{"compound": "Ga2TeS", "space_group": "R-3m", "method": "SCAN", "remark": "doubtful: it includes the strain energy of another functional's geometry", "formation enthalpy [eV per atom]": -0.25}
{"compound": "VMoSe2Te2", "space_group": "P-6m2", "method": "r2SCAN+rVV10", "remark": "doubtful: it includes the strain energy of another functional's geometry", "formation enthalpy [eV per atom]": -0.53}